Calculated properties

Formula	Case	Theory	Remark	ΔBE(Ni 2p3/2) vs. the substrate peak [eV]
clean (010)-oriented NiSi surface (Pnma convention, b shorter than a and c)	surface Ni atom (bonded to 4 Si, and to As of the adsorbate; 0.2 Å above the adsorbate-free surface's top heavy atom) beside intact adsorbed AsH3, coverage 0.89 per nm²	RPBE ΔSCF on r²SCAN+rVV10 geometries	its lab check passed, but had no case like this; the thin slab distorts; the surface is metastable, as it has a lower form; at best metastable, as a reacted form is lower	-0.53